crystal & case & functional & remark & change in vacuum level on surface modification, aligned to the potential in the slab interior [eV] \\
\hline
a-HfO$_{2}$, initial OH density 6.7 nm⁻², OH → F exchange 1.7 nm⁻² & periodic surface cell, 1.20 nm² in area & HSE06//r²SCAN+rVV10 & one patch of a glass that a learned potential made & 0.48 \\
Si(100)-(2×1), with one H on each dimer atom, after adsorbing 1.7 HF per nm² & 1.18 nm² cell & RPBE//r²SCAN+rVV10 & a rebuilt layer, which a real surface needn't reach; r2SCAN+rVV10 missed its lab check on level shifts & 0.20 \\
a rearranged form of amorphous SiO2 with OH, after adsorbing 4.1 HCl per nm² & 1.45 nm² cell & RPBE//r²SCAN+rVV10 & a rebuilt layer, which a real surface needn't reach; one patch of a glass that a learned potential made & 0.56 \\
reconstruction of the clean β-phase Ga$_{2}$O$_{3}$ (010) face, with 2.9 O removed per nm² and 2 Br put in place of each & periodic surface cell, 1.37 nm² in area & HSE06//r²SCAN+rVV10 & a rebuilt layer, which a real surface needn't reach & -0.25 \\